Simulation summary

Calculations on Li3YMn2Zr2N6 (Pc) with a test of r2SCAN's magnetic order (no splitting calculated) (remark: not an altermagnet) yield an average altermagnetic splitting ⟨ΔE⟩ from HSE06 of 0.000 eV.
With a test of r2SCAN+U's magnetic order (no splitting calculated), we obtain for LaMo2O6 (P21) (remark: not an altermagnet) an average altermagnetic splitting ⟨ΔE⟩ from HSE06 of 0.000 eV.
With a test of r2SCAN+U's magnetic order (no splitting calculated), we obtain for FeF3 (P42/mnm) an average altermagnetic splitting ⟨ΔE⟩ from HSE06 of 0.000 eV.
Calculations on Ba2MnO6Ta (P4_2/mmc, tetragonal) with a test of r2SCAN's magnetic order (no splitting calculated) (remark: not an altermagnet) yield an average altermagnetic splitting ⟨ΔE⟩ from HSE06 of 0.000 eV.
Calculations on O4V2Zr (P4_122, tetragonal) with HSE06 yield an average altermagnetic splitting ⟨ΔE⟩ from HSE06 of 0.024 eV.
Calculations on hexagonal FeO3Sc with a test of r2SCAN+U's magnetic order (no splitting calculated) (remark: not an altermagnet, but too close in energy to one to be ranked) yield an average altermagnetic splitting ⟨ΔE⟩ from HSE06 of 0.000 eV.
With HSE06, we obtain for FeO (I4_1/acd, tetragonal) an average altermagnetic splitting ⟨ΔE⟩ from HSE06 of 0.476 eV.
Calculations on V2SiO5 (Fddd) with HSE06 yield an average altermagnetic splitting ⟨ΔE⟩ from HSE06 of 0.048 eV.
Calculations on Cr2O6Sb (P4_2/mnm, tetragonal) with a test of r2SCAN+U's magnetic order (no splitting calculated) (remark: not an altermagnet) yield an average altermagnetic splitting ⟨ΔE⟩ from HSE06 of 0.000 eV.
With a test of r2SCAN+U+rVV10's magnetic order (no splitting calculated), we obtain for AgCs4CuF9H (Pmmm, orthorhombic) (remark: not an altermagnet) an average altermagnetic splitting ⟨ΔE⟩ from HSE06 of 0.000 eV.
With HSE06, we obtain for FeO3Yb (R3c, rhombohedral) an average altermagnetic splitting ⟨ΔE⟩ from HSE06 of 0.041 eV.
With HSE06, we obtain for Mo2O3 (P6322) an average altermagnetic splitting ⟨ΔE⟩ from HSE06 of 0.018 eV.
With a test of r2SCAN+U's magnetic order (no splitting calculated), we obtain for V3O5 (Cc) an average altermagnetic splitting ⟨ΔE⟩ from HSE06 of 0.000 eV.
Calculations on Cu2ZnO3 (I-4m2) with a test of r2SCAN+U's magnetic order (no splitting calculated) (remark: not an altermagnet) yield an average altermagnetic splitting ⟨ΔE⟩ from HSE06 of 0.000 eV.
With HSE06, we obtain for O20Tc3Ti6V (I4_1md, tetragonal) an average altermagnetic splitting ⟨ΔE⟩ from HSE06 of 0.075 eV.
With a test of r2SCAN+U's magnetic order (no splitting calculated), we obtain for Ba2CuO3 (Immm, orthorhombic) (remark: not an altermagnet) an average altermagnetic splitting ⟨ΔE⟩ from HSE06 of 0.000 eV.
With a test of r2SCAN's magnetic order (no splitting calculated), we obtain for Mn2O3S2Y2 (I-4m2, tetragonal) (remark: not an altermagnet) an average altermagnetic splitting ⟨ΔE⟩ from HSE06 of 0.000 eV.
With HSE06, we obtain for Ti2OsO6 (P21/c) an average altermagnetic splitting ⟨ΔE⟩ from HSE06 of 0.087 eV.
Calculations on MoNbO4 (I4_1md, tetragonal) with a test of r2SCAN+U's magnetic order (no splitting calculated) (remark: not an altermagnet) yield an average altermagnetic splitting ⟨ΔE⟩ from HSE06 of 0.000 eV.
Calculations on O4TcV (I4_1md, tetragonal) with a test of r2SCAN+U's magnetic order (no splitting calculated) (remark: not an altermagnet) yield an average altermagnetic splitting ⟨ΔE⟩ from HSE06 of 0.000 eV.
Calculations on GdO3Ru perovskite with HSE06 yield an average altermagnetic splitting ⟨ΔE⟩ from HSE06 of 0.018 eV.
Calculations on Fe2O5P (P4_122, tetragonal) with a study of an altermagnet's splitting in HSE06 (with r2SCAN+U's k-mesh correction) (remark: from a coarse k-mesh) yield an average altermagnetic splitting ⟨ΔE⟩ from HSE06 of 0.353 eV.
With a study of an altermagnet's splitting in HSE06 (with r2SCAN+U's k-mesh correction), we obtain for rhombohedral BiFeO3 (R3c, rhombohedral) (remark: from a coarse k-mesh) an average altermagnetic splitting ⟨ΔE⟩ from HSE06 of 0.052 eV.
Calculations on CuO (Pbam, orthorhombic) with HSE06 yield an average altermagnetic splitting ⟨ΔE⟩ from HSE06 of 0.020 eV.
Calculations on CuHgO2 (I4_1/a, tetragonal) with HSE06 yield an average altermagnetic splitting ⟨ΔE⟩ from HSE06 of 0.083 eV.
With a test of r2SCAN+U's magnetic order (no splitting calculated), we obtain for Cu3O12Ta2Ti2 (C2/m, monoclinic) (remark: not an altermagnet) an average altermagnetic splitting ⟨ΔE⟩ from HSE06 of 0.000 eV.
Calculations on Cr5Nb2O18W2 (P4_2nm, tetragonal) with a test of r2SCAN+U's magnetic order (no splitting calculated) yield an average altermagnetic splitting ⟨ΔE⟩ from HSE06 of 0.000 eV.
With a test of r2SCAN+U+rVV10's magnetic order (no splitting calculated), we obtain for Al2Br8Fe (C2/m, monoclinic) an average altermagnetic splitting ⟨ΔE⟩ from HSE06 of 0.000 eV.
Calculations on Fe3O14P4Zn (P2_1/c, monoclinic) with a test of r2SCAN+U's magnetic order (no splitting calculated) (remark: not an altermagnet, but too close in energy to one to be ranked) yield an average altermagnetic splitting ⟨ΔE⟩ from HSE06 of 0.000 eV.
Calculations on O2RbV (Ima2, orthorhombic) with a test of r2SCAN+U's magnetic order (no splitting calculated) (remark: not an altermagnet) yield an average altermagnetic splitting ⟨ΔE⟩ from HSE06 of 0.000 eV.
With HSE06, we obtain for MnFe2F9 (C2/c) an average altermagnetic splitting ⟨ΔE⟩ from HSE06 of 0.053 eV.
With a test of r2SCAN's magnetic order (no splitting calculated), we obtain for FMn2O5PrSr (P2_1, monoclinic) (remark: not an altermagnet) an average altermagnetic splitting ⟨ΔE⟩ from HSE06 of 0.000 eV.